Simulation summary

Within DFT-r2SCAN, a Zn atom (bonded to 4 O; 3.44 Å from the defect) at interstitial H (charge -1; as H on metal; nearest metals Zn at 1.7 Å, In at 1.9 Å, Ga at 3.1 Å, Ga at 3.4 Å and Zn at 3.4 Å) in amorphous InGaZnO4 of low density (5.53 g/cm³) (remark: not checked against measurements; a learned potential made the glass; usually not the lowest form at this charge; without the cell's charged background, about 0.2 eV higher per unit of positive charge; with the core hole its sign may differ) is found to have an initial-state contribution to the Zn 1s binding energy shift from the average over Zn atoms in the defect-free film of 0.29 eV and an initial-state contribution to the Zn 1s binding energy shift, referenced to the same atom with no defect present of 0.01 eV.